Relaxed structures from a DFT study of an O vacancy near the interface of Hf0.5Zr0.5O2/SiO2 on Si(001)

They can include metastable forms and reference structures, such as a clean host or a free molecule. Learned potentials proposed many of the starting structures, and made any amorphous part.

A periodic cell (H4Hf17O129Si122Zr16, charge +1, net moment 1 μB), relaxed in r2SCAN:
288
Lattice="10.8885 0 0 0 10.8885 0 1.0861 -0.355 38.0228" pbc="T T T"
O 2.831 2.701 0.115
O 8.269 8.136 0.177
Si 3.981 3.853 0.301
Si 3.938 9.264 0.32
Si 9.411 9.288 0.313
Si 1.569 1.708 0.418
Si 1.739 7.027 0.426
Si 7.174 6.97 0.481
Si 7.464 1.81 0.579
Si 9.145 3.569 0.605
Si 2.77 -0.008 1.578
Si 8.404 0.027 1.735
Si 5.617 2.777 1.659
Si 2.902 5.45 1.679
Si 0.134 8.185 1.661
Si 5.533 8.161 1.671
Si 0.057 2.735 1.845
Si 8.265 5.38 1.791
Si 4.212 1.342 2.95
Si 9.697 6.778 3.046
Si 6.932 9.547 3.013
Si 1.475 9.554 3.043
Si 1.49 4.137 3.07
Si 4.252 6.786 3.084
Si 9.725 1.291 3.202
Si 6.875 4.103 3.156
Si 5.564 0.01 4.377
Si 2.87 2.714 4.359
Si 8.294 2.707 4.444
Si 2.858 8.177 4.385
Si 8.305 8.162 4.373
Si 0.193 -0.036 4.522
Si 0.156 5.473 4.454
Si 5.57 5.465 4.511
Si 1.551 1.379 5.806
Si 6.923 1.351 5.773
Si 4.193 4.065 5.785
Si 9.674 4.084 5.79
Si 1.514 6.835 5.785
Si 6.975 6.829 5.809
Si 4.225 9.532 5.768
Si 9.663 9.49 5.792
Si 8.303 -0.007 7.117
Si 5.582 2.722 7.131
Si 11.048 2.731 7.15
Si 2.858 5.459 7.131
Si 2.896 0.012 7.165
Si 8.329 5.448 7.165
Si 5.599 8.188 7.15
Si 11.033 8.152 7.159
Si 4.264 1.374 8.527
Si 9.663 1.355 8.482
Si 1.512 4.116 8.504
Si 6.943 4.074 8.499
Si 4.237 6.799 8.497
Si 9.688 6.804 8.541
Si 1.512 9.521 8.5
Si 6.974 9.543 8.513
Si 11.006 -0.025 9.835
Si 2.908 2.781 9.844
Si 5.645 0.024 9.879
Si 8.298 2.705 9.857
Si 5.599 5.441 9.867
Si 11.048 5.446 9.895
Si 2.897 8.175 9.86
Si 8.319 8.177 9.887
Si 1.516 1.375 11.08
Si 9.638 4.081 11.205
Si 1.537 6.822 11.232
Si 6.943 6.811 11.231
Si 4.305 9.529 11.204
Si 6.983 1.358 11.298
Si 4.273 4.102 11.282
Si 9.66 9.536 11.278
Si 2.922 0.081 12.411
Si 11.021 2.654 12.443
Si 2.925 5.516 12.615
Si 8.297 5.461 12.587
Si 5.639 8.18 12.642
Si 11.068 8.18 12.594
Si 8.29 -0.035 12.71
Si 5.638 2.731 12.67
Si 1.494 4.039 13.721
Si 1.629 9.61 13.769
Si 4.242 1.306 13.935
Si 9.752 1.325 13.946
Si 9.695 6.816 13.943
Si 6.977 4.12 14.047
Si 4.218 6.915 14.063
Si 6.966 9.482 14.168
Si 2.599 2.519 15.074
Si 10.908 5.187 15.079
Si 0.53 0.195 15.192
Si 8.702 2.976 15.202
Si 3.248 8.772 15.234
Si 5.821 5.77 15.33
Si 5.058 10.401 15.252
Si 8.21 7.85 15.475
O 1.537 1.405 15.639
O 9.816 4.092 15.702
O 7.03 6.77 15.79
H 0.816 5.819 16.156
O 3.062 3.333 16.408
O 8.161 2.204 16.541
O 11.182 10.265 16.602
H 5.328 -0.05 16.653
O 5.093 5.419 16.75
O 2.468 8.652 16.709
O 8.887 8.105 16.967
Si 1.27 9.368 17.557
O 6.482 3.584 17.942
Si 7.861 2.742 18.032
Si 2.593 3.385 17.953
O 10.02 5.925 17.995
O 1.068 3.98 18.07
Si 5.301 4.667 18.15
Si 9.772 7.515 18.199
O 11.206 8.257 18.252
O 9.23 3.484 18.536
O 2.676 1.899 18.568
Si 10.508 4.509 18.631
O 3.819 4.208 18.66
O 1.962 10.256 18.727
O 7.459 1.53 19.001
O 5.916 5.602 19.332
Si 2.076 0.768 19.529
O 8.999 7.74 19.647
O 0.582 1.29 19.921
O 6.676 10.103 20.004
O 10.762 4.773 20.208
Si 7.548 0.573 20.277
O 9.14 0.266 20.471
Si 6.393 5.223 20.83
O 2.95 0.608 20.884
Si 10.404 1.042 21.079
O 7.854 4.599 21.105
Si 9.229 8.017 21.23
Hf 6.029 8.82 21.321
O 5.332 4.165 21.495
O 6.379 6.691 21.547
O 10.418 8.976 21.56
O 7.102 1.242 21.674
O 3.309 5.764 21.733
Zr 9.764 4.493 21.815
O 10.053 2.427 21.924
O 4.182 8.253 21.978
O 9.382 6.629 22.12
O 7.888 8.604 22.06
O 2.887 3.161 22.214
O 1.585 7.685 22.198
Si 3.941 4.369 22.254
O 11.055 0.299 22.375
Si 3.053 7.186 22.435
O 5.444 10.289 22.603
Hf 3.176 1.057 22.785
Zr 0.716 9.239 23.137
O 11.34 4.806 23.181
O 2.608 9.99 23.314
Zr 7.617 6.648 23.367
Hf 6.619 0.871 23.555
O 4.931 1.956 23.604
O 1.636 1.826 23.785
O 3.89 4.585 23.922
O 6.493 5.021 23.893
Hf 10.472 1.566 23.976
O 8.449 1.982 24.048
O 8.894 4.884 23.979
O 3.368 7.194 24.111
O 5.909 7.613 24.126
Hf 1.883 3.839 24.215
Zr 4.475 9.203 24.154
O 11.506 7.847 24.719
Zr 10.468 6.035 24.775
O 8.756 7.469 24.846
O 10.66 10.654 24.806
O 6.294 10.164 24.918
O 3.756 0.34 25.114
Zr 7.559 3.629 25.074
Hf 5.071 5.939 25.06
O 11.031 3.091 25.313
O 1.431 5.486 25.511
O 6.612 1.694 25.583
Zr 4.573 2.229 25.756
O 2.734 3.04 25.985
O 5.624 4.038 26.033
Hf 2.175 7.335 26.057
O 3.739 8.771 26.08
O 6.744 6.292 26.401
O 3.798 6.063 26.601
O 8.67 9.757 26.605
O 9.836 6.02 26.674
Zr 6.873 -0.223 26.788
Hf 8.352 7.587 26.845
Hf 10.573 10.455 26.839
O 1.498 0.807 26.945
O 1.298 9.138 26.923
Zr 3.069 10.492 26.945
O 8.042 3.761 26.981
O 9.982 1.482 27.126
Hf 0.975 2.753 27.203
O 4.752 0.912 27.413
O 6.532 8.826 27.619
Zr 6.542 4.939 27.976
O 1.889 6.876 28.105
O 10 7.94 28.134
O 7.32 1.144 28.263
O 10.439 3.935 28.267
Hf 8.921 2.525 28.446
O 2.27 3.829 28.442
O 4.924 3.699 28.597
Zr 3.393 5.534 28.585
O 8.088 6.17 28.632
Hf 10.023 5.883 28.835
O 5.256 6.433 28.928
O 2.82 9.683 28.918
O 10.669 10.35 28.973
Zr 0.875 8.531 29.056
Zr 5.65 1.896 29.28
Hf 5.792 8.365 29.432
O 0.986 1.886 29.462
O 7.353 3.48 29.484
O 5.415 10.445 29.776
O 3.763 1.494 29.964
O 11.126 6.978 30.244
Hf 2.417 2.976 30.276
O 9.329 1.902 30.351
O 7.406 8.23 30.432
O 2.917 5.281 30.535
Hf 3.58 10.362 30.578
Zr 10.944 0.514 30.68
O 9.662 4.697 30.81
O 4.354 8.393 30.941
O 1.065 9.361 31.008
O 5.924 2.506 31.341
Zr 8.016 3.262 31.477
O 2.054 0.865 31.71
O 1.152 3.68 31.776
Si 10.68 4.527 32.042
Si 7.783 8.464 31.974
O 3.606 3.393 32.114
O 7.17 4.991 32.104
Hf 11.203 7.916 32.246
O 9.229 7.887 32.256
O 9.919 0.105 32.373
O 7.5 9.999 32.362
Si 4.931 2.624 32.621
Zr 2.65 5.15 32.582
O 7.874 1.743 32.734
O 11.36 5.842 32.699
O 6.593 7.651 32.842
O 3.383 9.877 32.754
Si 8.449 0.272 33.022
O 4.844 6.015 32.965
O 2.438 7.301 33.003
Hf 4.411 8.093 32.985
Si 2.861 0.494 33.096
O 4.352 1.174 33.056
O 9.835 3.632 33.139
Si 6.489 5.96 33.158
O 5.485 3.406 33.942
O 11.145 8.873 33.993
O 2.003 0.743 34.404
O 7.328 5.878 34.542
O 8.263 0.071 34.632
O 2.721 5.357 34.589
Si 10.053 3.435 34.802
Si 2.562 6.947 34.779
O 3.881 7.867 34.911
O 11.586 2.889 35.099
O 8.855 2.505 35.31
O 9.435 7.436 35.346
O 3.513 2.567 35.384
O 9.74 4.91 35.367
Si 2.004 1.94 35.519
Si 5.137 2.849 35.466
Si 10.845 8.26 35.45
Si 7.838 1.27 35.642
O 6.236 1.633 35.58
Si 8.599 6.064 35.561
O 1.265 7.271 35.656
O 5.418 3.843 36.721
O 10.844 9.253 36.741
O 1.868 1.258 36.971
O 7.914 5.993 37.02
O 8.159 0.804 37.137
H 5.64 9.476 37.113
H 10.71 3.604 37.283
O 3.919 7.772 37.875

A periodic cell (H4Hf17O129Si122Zr16), relaxed in r2SCAN:
288
Lattice="10.8885 0 0 0 10.8885 0 1.0861 -0.355 38.0228" pbc="T T T"
Si 1.973 7.096 0.037
O 2.862 2.699 0.115
O 8.318 8.118 0.192
Si 4.024 3.845 0.273
Si 9.46 9.278 0.261
Si 1.593 1.712 0.406
Si 4.145 9.401 0.365
Si 7.203 6.976 0.497
Si 7.507 1.796 0.563
Si 9.18 3.572 0.587
Si 2.934 5.506 1.535
Si 0.284 8.138 1.451
Si 2.832 0.028 1.58
Si 5.67 2.784 1.638
Si 8.477 0.022 1.711
Si 5.632 8.206 1.724
Si 0.097 2.755 1.834
Si 8.315 5.382 1.78
Si 4.266 1.372 2.946
Si 9.807 6.805 2.942
Si 1.554 4.188 2.997
Si 4.271 6.801 3.023
Si 1.523 9.518 2.955
Si 7.027 9.577 3.035
Si 6.92 4.109 3.138
Si 9.773 1.3 3.183
Si 2.919 2.758 4.32
Si 2.898 8.184 4.347
Si 8.412 8.168 4.331
Si 5.62 0.031 4.367
Si 8.337 2.712 4.426
Si 0.213 5.496 4.4
Si 5.595 5.479 4.462
Si 0.251 10.83 4.459
Si 1.598 1.384 5.743
Si 9.728 4.102 5.745
Si 7.031 6.839 5.745
Si 4.271 9.54 5.732
Si 6.971 1.367 5.767
Si 4.238 4.086 5.765
Si 1.56 6.847 5.756
Si 9.729 9.499 5.772
Si 2.939 0.026 7.125
Si 8.354 -0.002 7.095
Si 0.206 2.733 7.102
Si 5.623 2.738 7.115
Si 2.901 5.473 7.11
Si 8.37 5.457 7.123
Si 5.654 8.194 7.106
Si 11.085 8.161 7.142
Si 4.301 1.384 8.502
Si 9.709 1.367 8.455
Si 1.551 4.117 8.472
Si 6.989 4.09 8.476
Si 4.287 6.813 8.469
Si 9.724 6.811 8.511
Si 1.56 9.537 8.476
Si 7.016 9.548 8.485
Si 11.047 -0.015 9.815
Si 8.339 2.714 9.835
Si 2.943 2.787 9.823
Si 5.639 5.452 9.847
Si 2.942 8.186 9.837
Si 5.682 0.029 9.852
Si 11.082 5.446 9.865
Si 8.355 8.181 9.865
Si 1.55 1.385 11.067
Si 9.673 4.088 11.189
Si 1.573 6.826 11.202
Si 6.979 6.819 11.217
Si 4.343 9.54 11.189
Si 7.017 1.365 11.274
Si 4.307 4.11 11.262
Si 9.696 9.542 11.256
Si 2.955 0.089 12.398
Si 11.051 2.661 12.434
Si 2.954 5.521 12.597
Si 8.328 5.464 12.576
Si 5.67 8.185 12.629
Si 11.1 8.179 12.572
Si 8.32 -0.032 12.691
Si 5.669 2.735 12.652
Si 1.522 4.047 13.713
Si 1.657 9.612 13.748
Si 4.269 1.317 13.927
Si 9.773 1.331 13.934
Si 9.724 6.822 13.933
Si 7.002 4.123 14.038
Si 4.243 6.921 14.052
Si 6.994 9.487 14.155
Si 2.619 2.524 15.073
Si 10.929 5.189 15.076
Si 0.549 0.19 15.171
Si 8.718 2.973 15.205
Si 3.268 8.78 15.226
Si 5.085 10.407 15.239
Si 5.84 5.771 15.326
Si 8.236 7.854 15.47
O 1.56 1.398 15.612
O 9.836 4.092 15.687
O 7.053 6.773 15.771
H 0.831 5.819 16.157
O 3.054 3.329 16.418
O 8.175 2.203 16.543
H 5.359 -0.046 16.639
O 11.196 10.261 16.578
O 5.11 5.425 16.744
O 2.484 8.665 16.697
O 8.902 8.109 16.961
Si 1.281 9.376 17.551
O 6.481 3.578 17.918
Si 7.86 2.738 18.039
Si 2.585 3.391 17.967
O 10.025 5.933 18
O 1.064 3.996 18.08
Si 5.309 4.668 18.15
Si 9.779 7.524 18.209
O 11.218 8.263 18.238
O 9.227 3.493 18.526
O 2.657 1.911 18.591
O 3.822 4.216 18.65
Si 10.503 4.518 18.654
O 1.965 10.272 18.713
O 7.451 1.534 19.011
O 5.924 5.592 19.332
Si 2.06 0.77 19.552
O 9.005 7.762 19.645
O 11.445 1.27 19.931
O 6.643 10.112 20.022
O 10.743 4.776 20.226
Si 7.52 0.579 20.3
O 9.113 0.271 20.488
Si 6.381 5.226 20.846
O 2.932 0.604 20.899
Si 10.381 1.041 21.101
O 7.837 4.587 21.108
Si 9.211 8.027 21.241
Hf 6 8.831 21.355
O 5.304 4.178 21.497
O 6.368 6.7 21.545
O 10.406 8.976 21.575
O 7.069 1.25 21.691
O 3.281 5.77 21.742
Zr 9.742 4.497 21.849
O 10.036 2.433 21.93
O 4.151 8.254 21.971
O 9.348 6.631 22.114
O 7.873 8.619 22.065
O 2.869 3.158 22.218
O 1.557 7.683 22.225
Si 3.913 4.375 22.266
O 11.027 0.299 22.395
Si 3.029 7.191 22.453
O 5.411 10.298 22.629
Hf 3.155 1.059 22.813
O 11.319 4.812 23.199
Zr 0.691 9.238 23.171
O 2.581 9.989 23.328
Zr 7.597 6.663 23.39
Hf 6.592 0.877 23.587
O 4.9 1.957 23.626
O 1.609 1.829 23.793
O 3.859 4.594 23.928
O 6.472 5.037 23.89
Hf 10.446 1.566 24.007
O 8.873 4.893 23.985
O 8.424 1.986 24.055
O 3.351 7.203 24.126
O 5.885 7.631 24.124
Hf 1.858 3.839 24.244
Zr 4.442 9.216 24.192
Zr 10.446 6.038 24.811
O 11.489 7.846 24.751
O 10.639 10.651 24.819
O 8.739 7.476 24.862
O 6.264 10.17 24.943
O 3.725 0.334 25.136
Zr 7.528 3.634 25.09
Hf 5.042 5.944 25.07
O 11.005 3.09 25.33
O 1.408 5.485 25.537
O 6.587 1.699 25.596
Zr 4.544 2.226 25.794
O 2.706 3.032 25.992
O 5.598 4.043 26.011
Hf 2.163 7.322 26.107
O 3.72 8.771 26.113
O 6.716 6.293 26.397
O 3.781 6.049 26.618
O 8.642 9.757 26.613
O 9.801 6.011 26.693
Zr 6.841 -0.239 26.828
Hf 8.317 7.593 26.87
Hf 10.546 10.455 26.866
O 1.472 0.8 26.954
O 8.007 3.762 26.994
O 1.277 9.13 26.961
Zr 3.036 10.483 26.994
O 9.946 1.482 27.139
Hf 0.941 2.741 27.246
O 4.719 0.905 27.427
O 6.527 8.809 27.649
Zr 6.5 4.941 27.977
O 1.892 6.88 28.147
O 9.964 7.928 28.152
O 7.292 1.15 28.26
O 10.398 3.936 28.292
O 2.245 3.785 28.446
Hf 8.886 2.519 28.48
O 4.904 3.68 28.541
Zr 3.358 5.489 28.64
O 8.035 6.18 28.639
Hf 9.966 5.87 28.864
O 5.222 6.419 28.965
O 2.779 9.713 28.983
O 10.618 10.347 28.962
Zr 11.715 8.522 29.092
Zr 5.611 1.896 29.289
O 0.911 1.89 29.466
O 7.304 3.48 29.499
Hf 5.789 8.345 29.489
O 5.421 10.481 29.74
O 3.733 1.518 29.992
O 11.084 6.93 30.246
Hf 2.35 2.975 30.34
O 9.255 1.887 30.376
O 2.9 5.103 30.54
O 7.399 8.194 30.476
Hf 3.622 10.372 30.616
Zr 10.89 0.499 30.694
O 9.572 4.687 30.846
O 4.427 8.48 31.002
O 0.907 9.363 31.014
O 5.841 2.52 31.345
Zr 7.927 3.258 31.512
O 1.976 0.872 31.7
O 1.056 3.668 31.812
Si 7.725 8.408 32.042
Si 10.59 4.509 32.08
O 3.496 3.365 32.22
O 7.066 4.968 32.161
O 9.184 7.849 32.32
Hf 11.179 7.853 32.258
O 9.885 0.128 32.414
O 2.41 7.196 32.405
O 7.474 9.961 32.392
Si 4.841 2.59 32.625
O 7.786 1.711 32.744
Zr 2.536 5.173 32.708
O 11.245 5.802 32.79
O 3.209 9.839 32.783
O 6.51 7.61 32.873
Si 8.4 0.253 33.031
O 4.283 1.103 33.002
Si 2.76 0.475 33.089
O 4.735 5.961 33.102
Hf 4.075 7.973 33.065
O 9.739 3.604 33.17
Si 6.385 5.958 33.206
O 5.458 3.316 33.948
O 11.213 8.717 34.041
O 1.924 0.769 34.403
O 8.232 0.056 34.648
O 7.203 5.832 34.607
O 2.536 5.294 34.706
Si 9.974 3.437 34.826
O 3.437 7.739 34.945
O 11.512 2.891 35.14
O 9.266 7.465 35.339
O 3.476 2.545 35.404
O 8.786 2.5 35.353
O 9.642 4.907 35.396
Si 1.949 1.95 35.522
Si 5.106 2.798 35.467
Si 10.753 8.152 35.471
O 6.187 1.572 35.635
Si 8.495 6.06 35.575
Si 7.799 1.238 35.659
Si 2.51 6.601 35.701
O 11.824 7.001 35.879
O 5.42 3.827 36.691
O 10.784 9.262 36.686
O 1.854 1.266 36.986
O 7.86 6.002 37.067
O 8.154 0.771 37.152
H 5.912 9.679 37.225
H 10.759 3.638 37.282
O 4.219 7.89 37.829

A periodic cell (H4Hf17O129Si122Zr16, charge +1, net moment 1 μB), relaxed in r2SCAN:
288
Lattice="10.8885 0 0 0 10.8885 0 1.0861 -0.355 38.0228" pbc="T T T"
Si 1.976 7.092 0.009
O 2.861 2.706 0.141
O 8.32 8.123 0.216
Si 9.464 9.279 0.249
Si 4.026 3.85 0.263
Si 1.592 1.715 0.397
Si 4.151 9.402 0.353
Si 7.511 1.798 0.547
Si 7.206 6.974 0.487
Si 9.186 3.575 0.576
Si 0.292 8.133 1.45
Si 2.933 5.513 1.536
Si 2.837 0.029 1.579
Si 5.675 2.786 1.637
Si 8.48 0.026 1.71
Si 5.634 8.207 1.723
Si 0.096 2.757 1.836
Si 8.321 5.38 1.781
Si 4.271 1.373 2.938
Si 9.812 6.806 2.934
Si 1.526 9.518 2.947
Si 1.558 4.189 2.988
Si 4.273 6.803 3.017
Si 7.031 9.577 3.027
Si 6.923 4.11 3.134
Si 9.774 1.301 3.18
Si 2.923 2.758 4.322
Si 8.416 8.167 4.332
Si 5.625 0.033 4.367
Si 8.339 2.715 4.432
Si 0.215 5.495 4.401
Si 2.901 8.187 4.35
Si 5.596 5.481 4.463
Si 0.254 10.829 4.46
Si 1.6 1.383 5.739
Si 9.732 4.103 5.744
Si 7.034 6.838 5.741
Si 4.276 9.542 5.728
Si 6.974 1.366 5.766
Si 4.242 4.087 5.763
Si 1.563 6.846 5.752
Si 9.733 9.498 5.769
Si 2.943 0.026 7.13
Si 8.358 -0.003 7.1
Si 0.21 2.732 7.108
Si 5.626 2.739 7.12
Si 2.904 5.472 7.115
Si 8.372 5.458 7.128
Si 5.657 8.194 7.11
Si 11.089 8.16 7.147
Si 4.304 1.384 8.502
Si 9.712 1.366 8.455
Si 1.554 4.117 8.473
Si 6.992 4.089 8.476
Si 4.291 6.812 8.468
Si 9.727 6.811 8.511
Si 1.565 9.536 8.476
Si 7.019 9.546 8.485
Si 11.05 -0.016 9.821
Si 8.342 2.712 9.843
Si 2.946 2.786 9.832
Si 2.946 8.186 9.844
Si 5.684 0.029 9.859
Si 11.085 5.446 9.871
Si 5.643 5.451 9.854
Si 8.358 8.179 9.873
Si 1.554 1.382 11.07
Si 9.677 4.089 11.191
Si 1.577 6.826 11.203
Si 6.981 6.818 11.221
Si 4.348 9.537 11.191
Si 7.019 1.363 11.278
Si 4.311 4.109 11.266
Si 9.698 9.541 11.258
Si 2.958 0.087 12.41
Si 11.055 2.659 12.444
Si 2.957 5.521 12.605
Si 8.331 5.462 12.589
Si 5.674 8.184 12.641
Si 11.102 8.176 12.579
Si 8.322 -0.035 12.699
Si 5.672 2.734 12.662
Si 1.524 4.05 13.716
Si 1.66 9.606 13.751
Si 4.273 1.316 13.934
Si 9.776 1.327 13.934
Si 9.728 6.82 13.937
Si 7.004 4.121 14.044
Si 4.243 6.923 14.055
Si 6.997 9.486 14.162
Si 2.62 2.528 15.084
Si 10.935 5.19 15.089
Si 0.551 0.184 15.183
Si 8.721 2.966 15.219
Si 3.269 8.78 15.241
Si 5.838 5.769 15.341
Si 5.09 10.41 15.253
Si 8.242 7.852 15.483
O 1.56 1.397 15.603
O 9.84 4.088 15.679
O 7.056 6.77 15.761
H 0.839 5.821 16.166
O 3.051 3.334 16.421
O 8.179 2.193 16.546
H 5.372 -0.043 16.65
O 11.201 10.253 16.58
O 5.102 5.433 16.749
O 2.483 8.66 16.701
O 8.907 8.107 16.964
Si 1.283 9.371 17.566
O 6.484 3.586 17.889
Si 7.857 2.739 18.045
Si 2.584 3.389 17.977
O 10.025 5.928 17.989
O 1.063 3.996 18.076
Si 5.311 4.667 18.157
Si 9.78 7.516 18.22
O 11.22 8.254 18.239
O 9.228 3.492 18.518
O 2.657 1.904 18.582
O 3.824 4.213 18.651
Si 10.503 4.518 18.662
O 1.971 10.271 18.715
O 7.432 1.541 19.012
O 5.933 5.589 19.33
Si 2.065 0.771 19.56
O 9.001 7.756 19.645
O 11.45 1.272 19.929
O 6.643 10.111 20.016
O 10.744 4.782 20.227
Si 7.519 0.578 20.3
O 9.115 0.278 20.465
Si 6.387 5.228 20.85
O 2.941 0.604 20.899
Si 10.379 1.043 21.096
O 7.841 4.586 21.1
Si 9.212 8.03 21.242
Hf 6.001 8.836 21.359
O 5.307 4.18 21.494
O 6.375 6.705 21.541
O 10.412 8.977 21.558
O 7.077 1.245 21.692
O 3.284 5.77 21.737
O 10.035 2.436 21.922
Zr 9.742 4.498 21.857
O 4.152 8.255 21.964
O 9.348 6.634 22.112
O 7.877 8.626 22.064
O 2.875 3.157 22.215
O 1.559 7.683 22.218
Si 3.916 4.375 22.264
O 11.017 0.298 22.39
Si 3.031 7.191 22.448
O 5.406 10.305 22.627
Hf 3.162 1.06 22.818
O 11.322 4.815 23.195
Zr 0.692 9.237 23.164
O 2.579 9.99 23.323
Zr 7.6 6.669 23.393
Hf 6.595 0.878 23.589
O 4.906 1.963 23.626
O 1.609 1.83 23.786
O 3.861 4.596 23.926
O 6.475 5.041 23.886
Hf 10.447 1.565 24.004
O 8.876 4.895 23.98
O 8.426 1.99 24.052
O 3.352 7.205 24.121
O 5.886 7.636 24.118
Hf 1.86 3.84 24.24
Zr 4.441 9.218 24.189
O 11.492 7.847 24.745
Zr 10.449 6.039 24.809
O 10.641 10.652 24.815
O 8.743 7.48 24.861
O 6.264 10.172 24.941
O 3.724 0.339 25.127
Zr 7.53 3.636 25.088
Hf 5.044 5.947 25.066
O 11.006 3.093 25.325
O 1.411 5.486 25.535
O 6.591 1.701 25.596
Zr 4.547 2.231 25.792
O 2.707 3.033 25.988
O 5.6 4.046 26.007
Hf 2.164 7.325 26.101
O 3.72 8.774 26.109
O 6.718 6.295 26.392
O 3.783 6.052 26.616
O 8.643 9.759 26.61
O 9.802 6.011 26.691
Zr 6.842 -0.238 26.826
Hf 8.319 7.595 26.867
Hf 10.546 10.457 26.86
O 1.472 0.803 26.951
O 8.008 3.763 26.992
O 1.277 9.132 26.956
Zr 3.037 10.487 26.986
O 9.947 1.485 27.134
Hf 0.941 2.744 27.238
O 4.719 0.906 27.422
O 6.53 8.807 27.645
Zr 6.5 4.943 27.972
O 1.89 6.88 28.143
O 9.965 7.929 28.149
O 7.293 1.15 28.259
O 10.399 3.936 28.291
O 2.246 3.785 28.443
Hf 8.886 2.519 28.474
O 4.904 3.679 28.536
Zr 3.358 5.491 28.631
O 8.035 6.181 28.637
Hf 9.966 5.871 28.858
O 5.222 6.419 28.962
O 2.78 9.712 28.975
O 10.618 10.348 28.959
Zr 11.717 8.524 29.084
Zr 5.612 1.897 29.281
O 0.911 1.89 29.466
O 7.303 3.48 29.496
Hf 5.793 8.344 29.483
O 5.419 10.476 29.734
O 3.735 1.516 29.992
O 11.082 6.933 30.246
Hf 2.352 2.973 30.333
O 9.253 1.887 30.375
O 2.9 5.107 30.538
O 7.402 8.197 30.474
Hf 3.619 10.37 30.607
Zr 10.889 0.5 30.688
O 9.572 4.686 30.847
O 4.428 8.478 30.999
O 0.915 9.365 31.009
O 5.845 2.515 31.343
Zr 7.928 3.255 31.504
O 1.979 0.874 31.701
O 1.06 3.671 31.809
Si 7.726 8.412 32.039
Si 10.592 4.511 32.076
O 3.499 3.367 32.217
O 7.071 4.966 32.163
Hf 11.179 7.854 32.242
O 9.185 7.855 32.325
O 9.888 0.126 32.413
O 2.411 7.201 32.402
O 7.472 9.965 32.392
Si 4.843 2.591 32.62
Zr 2.537 5.176 32.687
O 7.792 1.717 32.754
O 11.246 5.805 32.787
O 3.216 9.842 32.783
O 6.511 7.612 32.871
Si 8.402 0.254 33.025
O 4.285 1.11 33.017
Hf 4.081 7.976 33.048
Si 2.765 0.477 33.086
O 4.737 5.963 33.1
O 9.747 3.604 33.173
Si 6.386 5.961 33.2
O 5.459 3.321 33.946
O 11.221 8.715 34.037
O 1.929 0.771 34.404
O 8.237 0.054 34.647
O 7.203 5.836 34.607
O 2.535 5.291 34.7
Si 9.979 3.438 34.82
O 3.441 7.745 34.943
O 11.515 2.894 35.151
O 9.27 7.466 35.349
O 3.481 2.547 35.421
O 8.796 2.501 35.366
O 9.645 4.907 35.401
Si 1.952 1.953 35.515
Si 5.11 2.8 35.456
Si 10.759 8.151 35.459
Si 7.803 1.239 35.648
O 6.192 1.578 35.641
Si 8.498 6.06 35.564
Si 2.511 6.603 35.673
O 11.83 7.007 35.89
O 5.421 3.827 36.691
O 10.784 9.261 36.683
O 1.855 1.269 36.986
O 8.151 0.767 37.148
O 7.865 6.002 37.065
H 5.915 9.681 37.216
H 10.777 3.658 37.283
O 4.222 7.889 37.837
